A (100)-oriented film of Ga₂Mo₂Hf (about 10 Å thick (on the ordered crystal's own axes)) was studied in DFT-HSE06, where its work function equals 4.25 eV.
Within DFT-HSE06, Cs substituting for K in a sheet of KOsOCl4 (1 in 4) (remark: doubtful) is found to have a net spin moment of the cell of 4 μB.
The (10-10) surface of Ru3Co in P63/mmc (13.7 Å film) was studied in DFT-PBEsol, where its density of states within about 0.2 eV of the Fermi level equals 1.252 states/eV per atom, its spin polarisation near the Fermi level equals 3.06 % and its largest spin moment on one atom equals 0.854 μB.
A (001) film of YZn3 (about 10 Å thick) was studied in TM, where its density of states within about 0.2 eV of the Fermi level equals 0.664 states/eV per atom.